First-principles data

Task: estimate the DFT-LDA result for perovskite BiAlO3 (stress-free, space group R3c, pseudocubic axes a ≤ b ≤ c) (remark: not checked against measurements).
Answer: mean metal–anion–metal bridging angle between octahedra 163.2 degrees and maximum angular distortion of the unit cell from 90° 0.3 degrees

Task: estimate the GGA-PBEsol result for perovskite-type CdHfO₃ (space group R3c, zero stress, pseudocubic axes with a ≤ b ≤ c) (remark: not checked against measurements).
Answer: mean metal–anion–metal bridging angle between octahedra 145.2 degrees and maximum angular distortion of the unit cell from 90° 2.4 degrees

Task: estimate the GGA-PBEsol result for perovskite CaTiO3 with 3 La for Ca and 3 Al for Ti in 8 formula units (one quasi-random cell, stress-free, space group P1, pseudocubic axes a ≤ b ≤ c) (remark: not checked against measurements; the perovskite cell's tilts and polarity may come from its cation order).
Answer: mean metal–anion–metal bridging angle between octahedra 159.3 degrees and maximum angular distortion of the unit cell from 90° 0.2 degrees

Task: estimate the GGA-PBEsol result for CaTiO₃ in the perovskite structure with 4 Y and 4 Al substituting for Ca and Ti, respectively, per 8 f.u. (one SQS supercell relaxed to zero stress, P1 symmetry, pseudocubic a ≤ b ≤ c) (remark: not checked against measurements; the perovskite cell's tilts and polarity may come from its cation order).
Answer: mean metal–anion–metal bridging angle between octahedra 152.2 degrees and maximum angular distortion of the unit cell from 90° 1.6 degrees

Q: What does GGA-PBEsol give for the Ruddlesden-Popper phase Ba₄Sn₃O₁₀ (I4/mmm symmetry, relaxed to zero stress, a ≤ b along the ideal RP parent axes) (remark: not checked against measurements)?
A: The mean metal–anion–metal bridging angle between octahedra is 179.1 degrees.

Task: estimate the DFT-LDA result for the Ruddlesden-Popper phase Ca₃Zr₂O₇ (Cmc21 symmetry, no applied stress, a ≤ b in the frame of the ideal RP cell) (remark: not checked against measurements).
Answer: mean metal–anion–metal bridging angle between octahedra 144.8 degrees and maximum angular distortion of the unit cell from 90° 1.9 degrees

Task: estimate the DFT-LDA result for CaTiO₃ perovskite (2 La_Ca + 1 Ca vacancy per 8 f.u.) (lowest arrangement found, stress-free, space group Pmm2, pseudocubic axes a ≤ b ≤ c) (remark: not checked against measurements; the perovskite cell's tilts and polarity may come from its cation order).
Answer: mean metal–anion–metal bridging angle between octahedra 155.4 degrees

Task: estimate the DFT-LDA result for perovskite-type LaGaO₃ (Pnma phase, no external stress, a ≤ b ≤ c in pseudocubic notation) (remark: not checked against measurements).
Answer: mean metal–anion–metal bridging angle between octahedra 158.1 degrees and maximum angular distortion of the unit cell from 90° 0.2 degrees

Task: estimate the DFT-LDA result for SrTiO₃ (perovskite, 8 f.u. cell, 6 Ca in place of Sr) (single quasirandom supercell, fully relaxed at zero pressure, P42mc phase, pseudocubic lattice parameters a ≤ b ≤ c) (remark: not checked against measurements; the perovskite cell's tilts and polarity may come from its cation order).
Answer: mean metal–anion–metal bridging angle between octahedra 156.5 degrees

Task: estimate the GGA-PBEsol result for BaTiO₃ (perovskite, 8 f.u. cell, 6 Ca in place of Ba) (single quasirandom supercell, fully relaxed at zero pressure, P42mc phase, pseudocubic lattice parameters a ≤ b ≤ c) (remark: not checked against measurements; the perovskite cell's tilts and polarity may come from its cation order).
Answer: mean metal–anion–metal bridging angle between octahedra 158.6 degrees

Task: estimate the r2SCAN+rVV10 result for perovskite-type AgNbO₃ (space group P21/c, zero stress, pseudocubic axes with a ≤ b ≤ c) (remark: not checked against measurements).
Answer: mean metal–anion–metal bridging angle between octahedra 158.9 degrees and maximum angular distortion of the unit cell from 90° 0.9 degrees

Task: estimate the DFT-LDA result for perovskite CaTiO3 with 4 La for Ca and 4 Ga for Ti in 8 formula units (one quasi-random cell, stress-free, space group P1, pseudocubic axes a ≤ b ≤ c) (remark: not checked against measurements; the perovskite cell's tilts and polarity may come from its cation order).
Answer: mean metal–anion–metal bridging angle between octahedra 156.2 degrees and maximum angular distortion of the unit cell from 90° 0.5 degrees

Task: estimate the GGA-PBEsol result for perovskite-type CaSnO₃ (Pnma phase, no external stress, a ≤ b ≤ c in pseudocubic notation) (remark: not checked against measurements).
Answer: mean metal–anion–metal bridging angle between octahedra 145.2 degrees and maximum angular distortion of the unit cell from 90° 1.9 degrees

Task: estimate the GGA-PBEsol result for perovskite-type SrSnO₃ (Pnma phase, no external stress, a ≤ b ≤ c in pseudocubic notation) (remark: not checked against measurements).
Answer: mean metal–anion–metal bridging angle between octahedra 155.8 degrees and maximum angular distortion of the unit cell from 90° 0.3 degrees

Task: estimate the GGA-PBEsol result for the Ruddlesden-Popper phase Ba₂ZrO₄ (P42/ncm symmetry, relaxed to zero stress, a ≤ b along the ideal RP parent axes) (remark: not checked against measurements; functionals give different space groups).
Answer: mean metal–anion–metal bridging angle between octahedra 177.5 degrees

Task: estimate the r2SCAN+rVV10 result for Ruddlesden-Popper Ca4Sn3O10 (stress-free, space group P21/c, the ideal Ruddlesden-Popper cell's axes a ≤ b) (remark: not checked against measurements; the Ruddlesden-Popper cell can't hold tilts that may lower it).
Answer: mean metal–anion–metal bridging angle between octahedra 146.6 degrees and maximum angular distortion of the unit cell from 90° 1.7 degrees

Q: What does DFT-LDA give for perovskite-type CaHfO₃ (Pnma phase, no external stress, a ≤ b ≤ c in pseudocubic notation) (remark: not checked against measurements)?
A: The mean metal–anion–metal bridging angle between octahedra is 144.9 degrees and the maximum angular distortion of the unit cell from 90° is 2.0 degrees.

Task: estimate the GGA-PBEsol result for perovskite-type SmAlO₃ (Pnma phase, no external stress, a ≤ b ≤ c in pseudocubic notation) (remark: not checked against measurements).
Answer: mean metal–anion–metal bridging angle between octahedra 157.8 degrees and maximum angular distortion of the unit cell from 90° 0.3 degrees

Q: What does DFT-LDA give for perovskite SrTiO3 with 4 Ca for Sr in 8 formula units (one quasi-random cell, (110) film at 0% biaxial strain, space group Pm, pseudocubic axes a ≤ b) (remark: not checked against measurements; the perovskite cell's tilts and polarity may come from its cation order; for one orientation of the dopants)?
A: The mean metal–anion–metal bridging angle between octahedra is 159.8 degrees and the maximum angular distortion of the unit cell from 90° is 0.1 degrees.

Task: estimate the r2SCAN+rVV10 result for perovskite NdScO3 (stress-free, space group Pnma, pseudocubic axes a ≤ b ≤ c) (remark: not checked against measurements).
Answer: mean metal–anion–metal bridging angle between octahedra 145.7 degrees and maximum angular distortion of the unit cell from 90° 2.2 degrees

Q: What does GGA-PBEsol give for perovskite-type BiScO₃ (space group R3c, zero stress, pseudocubic axes with a ≤ b ≤ c) (remark: not checked against measurements)?
A: The mean metal–anion–metal bridging angle between octahedra is 148.7 degrees and the maximum angular distortion of the unit cell from 90° is 0.9 degrees.

Q: What does r2SCAN+rVV10 give for perovskite NaNbO3 (stress-free, space group Cc, pseudocubic axes a ≤ b ≤ c) (remark: not checked against measurements; functionals give different space groups)?
A: The mean metal–anion–metal bridging angle between octahedra is 154.4 degrees and the maximum angular distortion of the unit cell from 90° is 0.9 degrees.

Q: What does DFT-LDA give for perovskite LaLuO3 (stress-free, space group Pnma, pseudocubic axes a ≤ b ≤ c) (remark: not checked against measurements)?
A: The mean metal–anion–metal bridging angle between octahedra is 142.5 degrees and the maximum angular distortion of the unit cell from 90° is 1.7 degrees.

Task: estimate the r2SCAN+rVV10 result for BaTiO₃ (perovskite, 8 f.u. cell, 5 Ca in place of Ba) (a single unstressed quasirandom supercell of Pmm2 symmetry, pseudocubic cell edges a ≤ b ≤ c) (remark: not checked against measurements; the perovskite cell's tilts and polarity may come from its cation order).
Answer: mean metal–anion–metal bridging angle between octahedra 163.2 degrees

Q: What does r2SCAN+rVV10 give for the Ruddlesden-Popper phase Sr₂TiO₄ (I4/mmm symmetry, relaxed to zero stress, a ≤ b along the ideal RP parent axes) (remark: not checked against measurements)?
A: The mean metal–anion–metal bridging angle between octahedra is 180.0 degrees.

Task: estimate the GGA-PBEsol result for the Ruddlesden-Popper phase Ba₃Sn₂O₇ (I4/mmm symmetry, relaxed to zero stress, a ≤ b along the ideal RP parent axes) (remark: not checked against measurements).
Answer: mean metal–anion–metal bridging angle between octahedra 178.8 degrees

Q: What does DFT-LDA give for perovskite SrTiO3 with 2 Ca for Sr in 8 formula units (one quasi-random cell, stress-free, space group Pmm2, pseudocubic axes a ≤ b ≤ c) (remark: not checked against measurements; the perovskite cell's tilts and polarity may come from its cation order)?
A: The mean metal–anion–metal bridging angle between octahedra is 164.0 degrees.

Task: estimate the DFT-LDA result for the Ruddlesden-Popper phase Sr₄Hf₃O₁₀ (P21/c symmetry, relaxed to zero stress, a ≤ b along the ideal RP parent axes) (remark: not checked against measurements; the Ruddlesden-Popper cell can't hold tilts that may lower it).
Answer: mean metal–anion–metal bridging angle between octahedra 156.8 degrees and maximum angular distortion of the unit cell from 90° 0.3 degrees

Q: What does GGA-PBEsol give for perovskite-type RbTaO₃ (stress-free, space group Amm2, pseudocubic axes a ≤ b ≤ c) (remark: not checked against measurements; its symmetry isn't settled; one mode may be slightly unstable)?
A: The mean metal–anion–metal bridging angle between octahedra is 176.1 degrees.

Q: What does GGA-PBEsol give for the Ruddlesden-Popper phase Ca₃Ti₂O₇ (Cmc21 symmetry, no applied stress, a ≤ b in the frame of the ideal RP cell) (remark: not checked against measurements)?
A: The mean metal–anion–metal bridging angle between octahedra is 155.5 degrees and the maximum angular distortion of the unit cell from 90° is 0.6 degrees.

Task: estimate the GGA-PBEsol result for the Ruddlesden-Popper phase Ba₃Hf₂O₇ (I4/mmm symmetry, relaxed to zero stress, a ≤ b along the ideal RP parent axes) (remark: not checked against measurements).
Answer: mean metal–anion–metal bridging angle between octahedra 178.9 degrees

Q: What does GGA-PBEsol give for perovskite NdInO3 (stress-free, space group Pnma, pseudocubic axes a ≤ b ≤ c) (remark: not checked against measurements)?
A: The mean metal–anion–metal bridging angle between octahedra is 140.6 degrees and the maximum angular distortion of the unit cell from 90° is 3.1 degrees.